{"formula": "V5Ba5O14", "sg": "#164", "case": "Mo_V center (site 2 of 3), 1 of 5 replaced", "xc": "GGA-PBEsol", "remark": "doubtful", "substitution energy [eV]": 2.0}